1. monoclinic Cu1 Fe1 Se4 (space group P2₁/c): DFT (r2SCAN) mean atoms-in-molecules (AIM) basin volume for Cu 12.5 Å3, mean atoms-in-molecules (AIM) basin volume for Fe 11.4 Å3, mean atoms-in-molecules (AIM) basin volume for Se 22.9 Å3
2. orthorhombic B2 Rh2 Sr1 (space group Fddd): DFT (r2SCAN) mean atoms-in-molecules (AIM) basin volume for Sr 17.1 Å3, mean atoms-in-molecules (AIM) basin volume for Rh 18.7 Å3, mean atoms-in-molecules (AIM) basin volume for B 10.5 Å3
3. orthorhombic Ga1 La2 Na1 S5 (space group Cmc2₁): DFT (r2SCAN) mean atoms-in-molecules (AIM) basin volume for Na 8.3 Å3, mean atoms-in-molecules (AIM) basin volume for La 20.9 Å3, mean atoms-in-molecules (AIM) basin volume for Ga 12.4 Å3, mean atoms-in-molecules (AIM) basin volume for S 28.1 Å3
4. tetragonal Pd4 Si1 (space group P4/nbm): DFT (r2SCAN) mean atoms-in-molecules (AIM) basin volume for Pd 16.5 Å3, mean atoms-in-molecules (AIM) basin volume for Si 9.2 Å3